Calculated properties

magnesium cadmium sulfide (Mg₃CdS₄) [Pm-3m], neutral S vacancy (next to 6 Mg), 32-atom host supercell, chemical potentials taken from the elemental phases; DFT (r2SCAN) (remark: doubtful: it includes the strain energy of another functional's geometry); formation enthalpy: 4.83 eV
Zn3S2Se [P21], neutral S vacancy (site 2 of 2), 24-atom cell, from the pure elements; WC (remark: doubtful: it includes the strain energy of another functional's geometry); formation enthalpy: 3.77 eV
HfTi4N5 [R-3m], neutral N vacancy (site 2 of 3), 40-atom cell, from the pure elements; DFT (PBEsol); formation enthalpy: 3.05 eV
As2 Cu4 P2 Ti1 [P4/mmm], neutral Ti vacancy, 36-atom host supercell, chemical potentials taken from the elemental phases; DFT (r2SCAN) (remark: doubtful: it includes the strain energy of another functional's geometry); formation enthalpy: 3.60 eV
CdZnS2 [P3m1], neutral Cd-on-Zn antisite (site 2 of 2), 32-atom cell, from the pure elements; vdW-DF-cx; formation enthalpy: 0.22 eV
As1 Ga1 In2 Sb2 [Pm], neutral antisite In on the As sublattice (next to 2 Ga and 2 In), 24-atom host supercell, chemical potentials taken from the elemental phases; DFT (PBE) (remark: doubtful); formation enthalpy: 1.28 eV
As3 Ga4 In2 Sb3 [P3m1], neutral antisite As on the Sb sublattice (site 2 of 3), 36-atom host supercell, chemical potentials taken from the elemental phases; DFT (LDA) (remark: doubtful: it includes the strain energy of another functional's geometry); formation enthalpy: 0.02 eV
H2 Li1 N1 [C2], neutral Li vacancy (4-fold site), 32-atom host supercell, chemical potentials taken from the elemental phases; DFT (LDA) (remark: doubtful: it includes the strain energy of another functional's geometry); formation enthalpy: 3.94 eV
gallium aluminum antimonide (GaAl₄Sb₅) [Cm], neutral Al vacancy (site 1 of 4), 30-atom host supercell, chemical potentials taken from the elemental phases; DFT (PBE) (remark: doubtful); formation enthalpy: 2.43 eV
tantalum tungsten molybdenum phosphide (TaWMoP₃) [P3m1], neutral W vacancy, 24-atom host supercell, chemical potentials taken from the elemental phases; optB88-vdW (remark: doubtful: it includes the strain energy of another functional's geometry); formation enthalpy: 1.52 eV
tungsten molybdenum carbide (WMoC) [P2₁2₁2], neutral C vacancy (next to 4 Mo and 2 W), 24-atom host supercell, chemical potentials taken from the elemental phases; DFT (PBEsol); formation enthalpy: 0.99 eV
tungsten molybdenum silicide (WMoSi₄) [Cmme], neutral antisite Mo on the W sublattice, 36-atom host supercell, chemical potentials taken from the elemental phases; DFT (PBE) (remark: doubtful: it includes the strain energy of another functional's geometry); formation enthalpy: -0.33 eV
rock-salt YBi [Fm-3m], neutral Y vacancy, 32-atom cell, Y-rich; r²SCAN+SOC (remark: doubtful: it includes the strain energy of another functional's geometry); formation enthalpy: 3.62 eV
ZrTaC2 [Pmm2], neutral C vacancy (site 3 of 6), 24-atom cell, from the pure elements; PET-OMAD-S (machine-learned potential); formation enthalpy: 1.23 eV
scandium indium nitride (ScInN₂) [P4/mmm], neutral O in an interstitial position, 32-atom host supercell, chemical potentials taken from the elemental phases; DFT (LDA) (remark: doubtful: it includes the strain energy of another functional's geometry); formation enthalpy: -0.08 eV
tin carbide (SnC) [P6₃mc], neutral Li in an interstitial position, supercell of 48 atoms, under tin-rich conditions; DFT (PBEsol) (remark: doubtful); formation enthalpy: 0.90 eV